DFT results

We ran r2SCAN+U shifted to the HSE06 gap on triclinic MgFeV(P2O7)2 in P1 and found that its computed absorption edge offset above Eg is 0.01 eV, its threshold energy for direct absorption of 10 per micrometer is 4.70 eV, its α_direct at λ = 589 nm is 0.00 per μm and its ideal solar conversion efficiency of a 0.5 micron thick PV cell without phonon-assisted absorption is 9.5 %.